First-principles data

[r2SCAN meta-GGA] TiSi2 (Fddd), free-standing 2.34 nm thick (001) film, with a the shortest axis and c the longest, 11 atomic layers, 300 K, current along [1-10], by projection on atomic spheres: relative contribution of atomic layer 1 from the top (titanium and silicon) to the ballistic conductance = 11.6 %, relative contribution of atomic layer 2 from the top (titanium and silicon) to the ballistic conductance = 6.6 %, relative contribution of atomic layer 3 from the top (titanium and silicon) to the ballistic conductance = 8.3 %, relative contribution of atomic layer 4 from the top (titanium and silicon) to the ballistic conductance = 8.4 %, relative contribution of atomic layer 5 from the top (titanium and silicon) to the ballistic conductance = 8.2 %, relative contribution of atomic layer 6 from the top (titanium and silicon) to the ballistic conductance = 9.3 %
[r2SCAN meta-GGA] tetragonal niobium monoarsenide (No. 109), free-standing (100) slab, 0.69 nm thick,, thickness: 4 atomic layers, top-side adsorbate: ordered H at 2.4 atoms/nm², temperature: 300 K, transport direction: [010], partitioning: atomic-sphere projection (remark: a slightly lower magnetic state may exist): ballistic conductance fraction on the H adatoms = 0.1 %, relative contribution of atomic layer 1 from the top (niobium and arsenic) to the ballistic conductance = 23.4 %, relative contribution of atomic layer 2 from the top (niobium and arsenic) to the ballistic conductance = 22.9 %, relative contribution of atomic layer 3 from the top (niobium and arsenic) to the ballistic conductance = 22.6 %, relative contribution of atomic layer 4 from the top (niobium and arsenic) to the ballistic conductance = 31.1 %
[r2SCAN meta-GGA] Cu (Fm-3m), free-standing 3.1 nm thick (111) film, 15 atomic layers, with 9 N atoms/nm² adsorbed in an ordered layer on the top face, 300 K, current along [10-1], by projection on atomic spheres (remark: the adsorbed layer is unstable against desorbing as molecules): fraction of the ballistic conductance carried by layer 6 from the top = 6.5 %, fraction of the ballistic conductance carried by layer 7 from the top = 6.4 %, fraction of the ballistic conductance carried by layer 8 from the top = 6.5 %, fraction of the ballistic conductance carried by layer 9 from the top = 6.5 %, fraction of the ballistic conductance carried by layer 10 from the top = 6.4 %, fraction of the ballistic conductance carried by layer 11 from the top = 6.4 %
[r2SCAN meta-GGA] cubic molybdenum (No. 229), free-standing (111) slab, 0.73 nm thick,, thickness: 8 atomic layers, top-side adsorbate: ordered N at 5.8 atoms/nm², temperature: 300 K, transport direction: [10-1], partitioning: atomic-sphere projection: ballistic conductance fraction on the N adatoms = 1.4 %, fraction of the ballistic conductance carried by layer 1 from the top = 16.3 %, fraction of the ballistic conductance carried by layer 2 from the top = 9.7 %, fraction of the ballistic conductance carried by layer 3 from the top = 14.4 %, fraction of the ballistic conductance carried by layer 4 from the top = 7.5 %, fraction of the ballistic conductance carried by layer 5 from the top = 8.5 %
[r2SCAN meta-GGA] tetragonal tungsten silicide (No. 139), free-standing (001) slab, 0.78 nm thick,, 6 atomic planes, both surfaces ending in Si 1.29 Å above the adjacent W plane as cut, current in the [010] direction at 300 K, from atomic-sphere projections: ballistic conductance projected onto layer 1 from the top (Si), normalised to the total = 8.3 %, ballistic conductance projected onto layer 2 from the top (W), normalised to the total = 39.8 %, ballistic conductance projected onto layer 3 from the top (Si), normalised to the total = 1.9 %
[r2SCAN meta-GGA] NbP (I41md), free-standing 1.21 nm diameter [100] nanowire, 24 atoms per repeat, as Nb12P12, 300 K, current along the wire, by projection on atomic spheres (remark: magnetic here, unlike the bulk, perhaps spuriously): relative contribution of under-coordinated atoms to the ballistic conductance = 68.0 %
[r2SCAN meta-GGA] cubic iridium (No. 225), free-standing (111) slab, 1.78 nm thick,, thickness: 8 atomic layers, top-side adsorbate: ordered N at 7.8 atoms/nm², temperature: 300 K, transport direction: [10-1], partitioning: atomic-sphere projection (remark: the adsorbed layer is unstable against desorbing as molecules): ballistic conductance fraction on the N adatoms = 1.1 %, fraction of the ballistic conductance carried by layer 1 from the top = 10.3 %, fraction of the ballistic conductance carried by layer 2 from the top = 12.6 %, fraction of the ballistic conductance carried by layer 3 from the top = 11.1 %, fraction of the ballistic conductance carried by layer 4 from the top = 11.6 %, fraction of the ballistic conductance carried by layer 5 from the top = 12.2 %
[r2SCAN meta-GGA] cubic cobalt disilicide (No. 225), free-standing (111) slab, 1.23 nm thick,, conduction along [10-1] at 300 K, partitioned by atomic-sphere projection weights, slab of 12 atomic layers cleaved to leave Si 0.77 Å above the underlying Co plane on each face, ordered array of 8.2 Cl adatoms per nm² on the upper face: ballistic conductance fraction on the Cl adatoms = 1.6 %, ballistic conductance projected onto layer 1 from the top (Si), normalised to the total = 2.4 %, ballistic conductance projected onto layer 2 from the top (Co), normalised to the total = 15.9 %, ballistic conductance projected onto layer 3 from the top (Si), normalised to the total = 2.0 %, ballistic conductance projected onto layer 4 from the top (Si), normalised to the total = 2.0 %, ballistic conductance projected onto layer 5 from the top (Co), normalised to the total = 16.2 %